DFT-HSE06 gives weberite-type Na2NiInF7 (space group Pnma, #62) a sizes of the largest moments within atomic spheres (Ni) of 1.75 μB. DFT-r2SCAN gives CaLaPt2 (space group Fm-3m, #225) a permittivity at 633 nm (ε1) of -0.47 and a permittivity at 633 nm (ε2) of 19. r2SCAN + spin-orbit coupling predicts that C13H13Br3O3 (space group P-1, #2) has a valence spin splitting of 0.00 meV, a valence spin splitting coefficient α of 0.00 eV Å, a conduction spin splitting of 0.00 meV and a conduction spin splitting coefficient α of 0.00 eV Å. DFT-r2SCAN predicts that La6Zn5Ga (space group Cmmm, #65) has an interband ε2 (0.5 eV) of 37, an interband ε2 (0.75 eV) of 26, an interband ε2 (1 eV) of 33, an interband ε2 (1.25 eV) of 37, an interband ε2 (1.5 eV) of 30 and an interband ε2 (2 eV) of 21.